Relaxed structures from a DFT study of the aqueous oxidation of the Ge-Sn bond of GeF3-SnH3 (a cluster model of GeSn) by HO2⁻; 3 further explicit waters, multistep oxidation

They can include metastable forms and fragments. Learned potentials proposed many of the starting structures.

The reactants' complex (3 F, 1 Ge, 10 H, 5 O and 1 Sn atoms, charge -1, singlet), relaxed in B3LYP-D4 in a continuum of water:
20
pbc="F F F"
F 0.436 -0.936 -1.041
Ge -1.283 -0.815 -0.559
F -1.276 -2.076 0.707
F -1.161 0.608 0.513
Sn -3.188 -0.897 -2.446
O 0.348 -1.686 3.047
O 1.65 -1.563 2.359
O 2.221 1.2 -1.566
O 2.354 0.9 2.769
O 1.07 2.405 0.677
H -2.934 0.575 -3.25
H -4.59 -0.998 -1.498
H -2.757 -2.299 -3.296
H -0.271 -1.815 2.306
H 1.996 1.63 -2.406
H 1.638 0.42 -1.522
H 2.063 -0.064 2.595
H 1.935 1.427 2.059
H 0.228 1.917 0.682
H 1.523 2.068 -0.13

The products' complex (3 F, 1 Ge, 10 H, 5 O and 1 Sn atoms, charge -1, singlet), relaxed in B3LYP-D4 in a continuum of water:
20
pbc="F F F"
F -0.493 2.956 -0.376
Ge -0.899 1.343 0.439
F -2.16 1.044 -0.905
F -2.193 2.23 1.417
Sn -0.348 -0.414 -2.593
O 0.33 0.501 -0.857
O 0.599 -2.001 1.917
O 0.445 1.561 1.681
O 2.368 -0.878 0.202
O -1.331 -0.298 1.218
H -1.509 -1.557 -2.111
H 1.119 -1.111 -3.123
H -0.881 0.88 -3.553
H 0.324 -2.889 1.644
H 1.118 0.041 -0.447
H 0.909 2.391 1.501
H 2.976 -0.325 0.715
H -0.155 -1.399 1.653
H 1.812 -1.35 0.877
H -2.031 -0.726 0.704

An intermediate (3 F, 1 Ge, 10 H, 5 O and 1 Sn atoms, charge -1, singlet), relaxed in B3LYP-D4 in a continuum of water:
20
pbc="F F F"
F 0.674 -1.282 1.909
Ge 0.633 0.078 3.209
F 0.78 1.422 1.898
F -1.249 0.15 3.163
Sn 2.483 -0.082 -1.716
O 0.488 0.309 -2.144
O -0.173 -0.942 -2.475
O -1.1 -1.757 -0.111
O -0.752 1.906 -0.315
O -2.693 0.311 0.822
H 2.428 -1.329 -0.561
H 2.971 1.447 -1.15
H 3.128 -0.547 -3.224
H -0.518 -1.249 -1.584
H -0.403 -1.654 0.572
H -1.778 -1.092 0.163
H -0.348 1.313 -0.995
H -0.175 1.791 0.47
H -2.294 0.255 1.715
H -2.102 0.951 0.355

An intermediate (3 F, 1 Ge, 10 H, 5 O and 1 Sn atoms, charge -1, singlet), relaxed in B3LYP-D4 in a continuum of water:
20
pbc="F F F"
F -0.783 -2.811 -0.456
Ge -1.392 -1.162 0.194
F -2.959 -1.966 0.588
F -2.119 0.39 1.102
Sn -0.996 0.116 -2.062
O -0.298 -1.18 1.696
O 0.763 -2.157 1.724
O 1.793 1.664 -0.024
O -0.353 2.335 1.534
O 2.289 -1.011 -0.164
H -0.984 1.799 -1.77
H 0.5 -0.408 -2.703
H -2.271 -0.298 -3.127
H 1.407 -1.78 1.06
H 1.55 1.968 -0.911
H 1.014 1.898 0.543
H -0.116 2.305 2.473
H -1.025 1.621 1.417
H 1.885 -1.288 -1.001
H 2.096 -0.038 -0.111

An intermediate (3 F, 1 Ge, 10 H, 5 O and 1 Sn atoms, charge -1, singlet), relaxed in B3LYP-D4 in a continuum of water:
20
pbc="F F F"
F 0.851 0.994 -2.877
Ge -0.246 0.136 -1.634
F -1 -0.904 -2.964
F -1.499 1.459 -1.965
Sn 1.636 -1.494 -0.757
O -1.488 -0.521 -0.267
O -2.843 0.026 -0.247
O 1.249 0.866 2.141
O -0.88 -0.793 2.335
O 0.442 1.748 -0.247
H 1.09 -2.54 0.486
H 2.974 -0.596 -0.166
H 2.167 -2.452 -2.081
H -2.748 0.799 -0.843
H 2.04 0.323 1.997
H 0.516 0.218 2.312
H -1.128 -0.697 1.376
H -1.604 -0.38 2.829
H -0.277 2.378 -0.079
H 0.749 1.429 0.652

An intermediate (3 F, 1 Ge, 10 H, 5 O and 1 Sn atoms, charge -1, singlet), relaxed in B3LYP-D4 in a continuum of water:
20
pbc="F F F"
F -1.125 -2.513 0.097
Ge 0.1 -1.309 0.809
F 0.719 -2.506 1.984
F 1.172 -1.63 -0.604
Sn -1.585 0.604 1.546
O -0.04 0.903 -1.847
O 0.862 0.141 -2.716
O 1.643 1.87 -0.211
O -2.207 -0.619 -1.885
O 1.77 -0.082 1.466
H -1.456 1.89 0.446
H -3.111 -0.152 1.535
H -1.067 1.022 3.117
H 1.105 -0.607 -2.136
H 0.919 1.513 -0.875
H 1.261 2.662 0.193
H -2.001 -1.368 -1.301
H -1.386 -0.035 -1.845
H 2.637 -0.514 1.384
H 1.79 0.73 0.842

An intermediate (3 F, 1 Ge, 10 H, 5 O and 1 Sn atoms, charge -1, singlet), relaxed in B3LYP-D4 in a continuum of water:
20
pbc="F F F"
F -2.911 -0.3 1.087
Ge -2.158 -1.874 1.786
F -0.832 -0.884 2.699
F -1.046 -2.08 0.281
Sn 2.169 -1.247 -1.971
O 1.059 1.263 1.004
O 1.442 0.347 2.05
O 0.61 -0.35 -0.993
O -1.621 2.117 0.942
O -1.083 1.663 -1.848
H 2.901 -2.261 -0.812
H 3.093 0.11 -2.419
H 1.455 -2.084 -3.274
H 0.586 -0.083 2.298
H 0.011 -1.003 -0.565
H 0.95 0.654 0.202
H -2.111 1.274 1.041
H -0.685 1.866 1.098
H -0.462 0.923 -1.653
H -1.365 1.946 -0.954
